First-principles data

Compound	Space group	Case	Functional	Work function [eV]
Pa3Pt	Pnma, #62	(110)-oriented surface	DFT (r2SCAN)	3.60